DFT results

According to rev-vdW-DF2, In substituting for Ge (site 2 of 4) in Ge4OS3 (Pm) (25% In) has a calculated widest band gap in the vicinity of the Fermi level of 0.435 eV and a calculated E_LUMO − E_HOMO of 0.000 eV.

According to HSE06@PBE, a neutral As-on-Ga antisite (site 2 of 5) in Ga5Al3As8 (P3m1) (48-atom cell) (remark: doubtful) has a calculated widest band gap in the vicinity of the Fermi level of 0.683 eV.

At the HSE06@PBE level, a neutral Ga-on-B antisite defect (site 1 of 2) in ordered Ga0.5Al1.5BN3 (Cm, #8) (36-atom simulation cell) shows a calculated widest band gap in the vicinity of the Fermi level of 5.270 eV and a calculated E_LUMO − E_HOMO of 5.270 eV.

At the rSCAN level, a neutral Ag-on-Se antisite in Ag4SSe (Amm2) (24-atom cell) shows a calculated widest band gap in the vicinity of the Fermi level of 0.233 eV and a calculated E_LUMO − E_HOMO of 0.000 eV.